First-principles data

Calculations on Cs2PtI6 [Fm-3m, #225] with r2SCAN yield a formation energy of -0.97 eV per atom.

With r2SCAN, we obtain for Rb2HgO2 [R-3m, #166] a static dielectric constant of 4.7.

With r2SCAN+rVV10 with independent particles and HSE06's gap, at 589 nm, we obtain for Hg3Ta2O2F8 [P2_1/c, #14] a birefringence at 589 nm, if that lies below the direct gap of 0.813 and a refractive index at 589 nm, if that lies below the direct gap of 2.16.

With HSE06 with spin-orbit coupling, we obtain for KCu4AsS4 [P21] a share of the conduction edge's spins on one axis in HSE06 of 60 %, a spin splitting at the conduction edge in HSE06 of 3 meV, a band gap with spin-orbit coupling in HSE06 of 2.23 eV, a share of the valence edge's spins on one axis in HSE06 of 100 %, a spin splitting at the valence edge in HSE06 of 27 meV and a Rashba coefficient of the conduction edge in HSE06 of 0.08 eV Å.

Calculations on K2NiS2 [Immm, #71] with r2SCAN+rVV10 yield a magnetic moment of 0.00 μB per atom.

With r2SCAN, we obtain for InGaS2 [P63mc] a density of 4.14 g/cm³, an energy above competing phases of 37 meV/atom and a cohesive energy of 3.49 eV/atom.

Calculations on HoP [Fm-3m] with PBEsol, fully quasi-harmonic yield a mean linear thermal expansion at 300 K in the full quasi-harmonic approximation by PBEsol of 9.3 10⁻⁶/K.

With PBEsol, we obtain for LaAgNb4O12 [P2, #3] a density of 5.64 g/cm³.

Calculations on NbIrSi [Pnma] with r2SCAN yield a spin polarisation of the current, negative for the minority spin of 0.0 %, a lowest plasma frequency of any direction of 1.62 eV, a highest plasma frequency of any direction of 2.10 eV, a resistivity times mean free path of 47.7 10⁻¹⁶ Ω m², a resistivity times mean free path, along the best axis of 37.7 10⁻¹⁶ Ω m² and a resistivity times mean free path, along the worst axis of 59.9 10⁻¹⁶ Ω m².

With r2SCAN, of the electrons alone, at long wavelengths, we obtain for Sr2CdSbP [Cmc21] a birefringence of 0.009 and a refractive index of 3.040.

Calculations on Cs4MgBr6 [R-3c, #167] with r2SCAN yield a formation energy of -1.96 eV per atom.

Calculations on NbOCl3·H2O [P2_1/c, #14] with r2SCAN yield a volume of 19.8 Å³ per atom.